Simulation summary

Task: estimate the rev-vdW-DF2 result for breakdown of Al(CH3)I already adsorbed on molybdenum (110) into AlI* and CH3* (remark: this method missed its lab check; an adsorbate has partly split; a pose with a barely broken bond is lower; no saddle, as the path falls straight to the products).
Answer: peak energy of the proposed reaction pathway with respect to the adsorbed reactant 1.15 eV